gas-phase reaction TaF4(NH2) → TaF4 + NH2 by a collision-limit estimate on r2SCAN-D4//PBE0-D3(BJ) (remark: not checked against measurements) → common logarithm of an upper bound on the high-pressure-limit rate constant in s⁻¹ at 200 °C -25.3, common logarithm of an upper bound on the high-pressure-limit rate constant in s⁻¹ at 300 °C -17.7, common logarithm of an upper bound on the high-pressure-limit rate constant in s⁻¹ at 400 °C -12.3
amorphous InGaZnO4 of low density (5.24 g/cm³), O atom (bonded to 1 In, 1 Ga and 1 Zn; 2.85 Å from the defect) at an O vacancy holding one H (charge -1; as H on metal; the missing O was bonded to 2 In and 2 Zn; nearest metals Zn at 2.1 Å, In at 2.2 Å, In at 2.3 Å, Zn at 2.3 Å and Ga at 3.4 Å) by r²SCAN (remark: not checked against measurements; a learned potential made the glass; it may ionize in a larger cell; metals trap two of the electrons, and in HSE06 such forms are almost never as stable as charge +1; without the cell's charged background, about 0.2 eV higher per unit of positive charge; with the core hole its sign may differ) → initial-state O 1s binding energy relative to the average for oxygen in the defect-free film 0.05 eV, initial-state ΔBE(O 1s) vs. the same atom without the defect -0.04 eV
β-Si<sub>3</sub>N<sub>4</sub> (0001) surface with NH<sub>2</sub> and NH densities of 6.0 and 6.0 nm⁻², respectively, reaction N-Si(SiCl3)Cl2* + NH3 → N-Si(SiCl3)Cl(NH2)* + HCl (co-reactant's ligand exchange; following N-H* + Si2Cl6 → N-Si(SiCl3)Cl2* + HCl; the grafted Si is bonded to one NH of the surface; SiCl3 = trichlorosilyl), periodic surface cell, 1.50 nm² by transition-state theory on ωB97M-V//r2SCAN+rVV10 (remark: r2SCAN+rVV10 missed its lab check on barriers; the products lie above the transition state; the saddle may be that of another motion) → decadic logarithm of the rate per available site in 1/s, from the gas phase over the barrier, at 1 Torr and 100 °C 0.5, decadic logarithm of the rate per available site in 1/s, from the gas phase over the barrier, at 1 Torr and 200 °C 0.9, decadic logarithm of the rate per available site in 1/s, from the gas phase over the barrier, at 1 Torr and 300 °C 1.3, decadic logarithm of the rate per available site in 1/s, from the gas phase over the barrier, at 1 Torr and 400 °C 1.5, log10 k<sub>ads</sub>→TS (k in s⁻¹) at 100 °C 6.2, log10 k<sub>ads</sub>→TS (k in s⁻¹) at 200 °C 7.9
the reaction CH2C* → CHC* + H* on Ir(111) precovered with 7.8 O per nm², 1.03 nm² cell by r2SCAN+rVV10//rev-vdW-DF2 (remark: not checked against measurements) → energy change of the surface reaction, each species adsorbed on its own 1.21 eV
Gd-doped tetragonal (P42/nmc) HfO<sub>2</sub> with Gd on 6.25% of cation sites and compensating vacancies on 1.56% of O sites, polar-phase (001) in-plane lattice, ε<sub>∥</sub> = -3%, this phase in its lowest-energy epitaxial orientation, single quasirandom Hf<sub>30</sub>Gd<sub>2</sub>O<sub>63</sub> supercell by HSE06 on r2SCAN+rVV10 geometries (remark: not checked against measurements; 4f levels left out) → calculated E<sub>g</sub> (counting any defect levels) 5.77 eV
Ru(0001) (clean surface), N atom (bonded to 2 C and Hf, and to Ru of the surface; one of 3 alike) of intact adsorbed Hf(NMe2)4, surface concentration Γ = 0.99 nm⁻² by r2SCAN ΔSCF on r2SCAN+rVV10 geometries (remark: not checked against measurements) → N 1s XPS chemical shift vs. N bonded to 2 C and Hf in tetrakis(dimethylamido)hafnium vapor with the work function of the adsorbate-free surface added 0.78 eV, initial-state shift ΔE<sub>init</sub>(N 1s) relative to N bonded to 2 C and Hf in a free Hf(NMe2)4 molecule, corrected by adding the work function of the slab without adsorbate 3.07 eV, final-state (screening) part of the N 1s shift (relative to N bonded to 2 C and Hf in gaseous Hf(NMe2)4, after adding the adsorbate-free surface's work function) -2.29 eV
fragmentation of adsorbed SiCl<sub>3</sub>CH<sub>3</sub> into CH<sub>3</sub> and SiCl<sub>3</sub> adspecies on Si-terminated NbSi<sub>2</sub>(10-12) by rev-vdW-DF2 (remark: this method missed its lab check; a lower path, on which other bonds change too, may exist; only an estimate, as no saddle converged) → E<sub>TS</sub> − E<sub>IS</sub>, with the adsorbed reactant as initial state 1.47 eV, transition-state energy relative to the gas-phase reactant 1.04 eV
amorphous oxide with a metal composition of In:Ga:Zn = 1:2:1, Ga atom (bonded to 4 O; 3.33 Å from the defect) at an O vacancy (charge 0; the missing O was bonded to 2 Ga and 1 Zn; nearest metals Zn at 1.6 Å, Ga at 1.6 Å, Ga at 1.6 Å, Ga at 3.1 Å and Ga at 3.3 Å) by LAK on r2SCAN geometries (remark: such values missed their lab check; a learned potential made the glass) → ⁷¹Ga quadrupole coupling constant (C_Q) -7.8 MHz
monoclinic HfO<sub>2</sub> (P21/c) alloyed with Te at 3.12% of the metal sites, fully relaxed, single Hf<sub>31</sub>TeO<sub>64</sub> SQS by HSE06 on r2SCAN+rVV10 geometries (remark: not checked against measurements) → energy relative to the polar orthorhombic Pca2_1 phase -72.5 meV per formula unit
alpha-aluminum oxide (#167), rhodium interstitial defect, charge -1, atom: Rh with 5 O at 2.00 to 2.56 Å and 4 Al at 2.17 to 2.59 Å, part of the defect by r2SCAN ΔSCF (remark: such values missed their lab check, which had only other elements) → ΔE<sub>B</sub>(Rh 3d) relative to Rh_Al (q = 0) -5.12 eV, initial-state component of the Rh 3d XPS chemical shift, referenced to rhodium substituting for aluminum in the 0 charge state -4.89 eV, final-state relaxation contribution to the Rh 3d BE shift (reference: Rh on the Al sublattice at charge 0) -0.23 eV
anatase-type TiO<sub>2</sub> with Zr occupying 1 of the Ti sites in 8 formula units, (101) film, 0% epitaxial strain, P-42m structure by r2SCAN+rVV10 (remark: not checked against measurements) → mean distance between titanium and its coordinating neighbours 1.949 Å, shortest Ti–X bond (X = any bonded atom) 1.898 Å, effective co-ordination number of titanium 5.9, maximum Ti displacement from the ideal position 0.08 Å, mean distance between zirconium and its coordinating neighbours 2.060 Å, shortest Zr–X bond (X = any bonded atom) 2.036 Å
amorphous In-Ga-Zn oxide (In:Ga:Zn = 4:2:3), In atom (bonded to 5 O; 3.36 Å from the defect) at an O vacancy (charge +2; the missing O was bonded to 2 In and 2 Zn; nearest metals In at 2.2 Å, Zn at 2.3 Å, Zn at 2.4 Å, In at 2.5 Å and In at 3.4 Å) by HSE06 on r2SCAN geometries (remark: such values missed their lab check, which had only other elements; a learned potential made the glass) → C_Q(¹¹⁵In) 120 MHz